{"formula": "a-InGaZnO4 functionalized with OH at 6.9 groups/nm²", "case": "O atom (in C6H17HfN2O; bonded to H and Hf) of the adsorbed product of the step O-Hf(NEtMe)3* + H2O → O-Hf(NEtMe)2(OH)* + HNEtMe (earlier: Hf(NEtMe)4 binds at O-H and loses NEtMe as HNEtMe), adsorption density 0.86 nm⁻²", "xc": "r²SCAN+rVV10", "remark": "one small patch, and a learned potential made the glass; the surface is metastable, as it has a lower form; the product may have lower forms", "O-H bond distance [Å]": 0.95, "O-Hf bond distance [Å]": 1.94, "vertical offset Δz from the highest non-H atom of the pre-adsorption surface [Å]": 1.2}
{"formula": "amorphous Al2O3 with 7.2 OH per nm²", "case": "surface O atom (bonded to H and Al, and to Mo of the adsorbate; 0.6 Å below the adsorbate-free surface's top heavy atom) beside reacted Mo(NtBu)2(NMe2)2 (turned into C12H31MoN4 (with H from the slab, on O)), coverage 0.45 per nm²", "xc": "r²SCAN+rVV10", "remark": "one small patch, and a learned potential made the glass; the surface is metastable, as it has a lower form; other products may be lower", "O-H bond distance [Å]": 0.96, "O-Al bond distance [Å]": 1.89, "O(surface)-Mo(adsorbate) bond distance [Å]": 2.16}
{"formula": "low-cristobalite SiO2 (101) facet terminated by single silanols at 4.9/nm²", "case": "surface O atom (bonded to H and Si, and to Zn of the adsorbate; donating an H bond to O; level with the adsorbate-free surface's top heavy atom) beside the adsorbed product of the step O-ZnMe* + O3 → O-Zn(OOOMe)* (earlier: ZnMe2 binds at O-H and loses Me as CH4), adsorption density 0.61 nm⁻²", "xc": "r²SCAN+rVV10", "remark": "the product may have lower forms", "O-H bond distance [Å]": 0.97, "O-Si bond distance [Å]": 1.66, "O(surface)-Zn(adsorbate) bond distance [Å]": 2.18, "H···O distance of the donated hydrogen bond [Å]": 2.29}